Calculated properties

Na4NpO4 (C2/m) by r2SCAN meta-GGA -> magnitude of the spin contribution to the neptunium magnetic moment in the presence of SOC 2.40 μ_B
Pt-Ni-Sn compound Pt2NiSn (P4/mmm) by r2SCAN meta-GGA -> magnitude of the spin contribution to the nickel magnetic moment in the presence of SOC 0.48 μ_B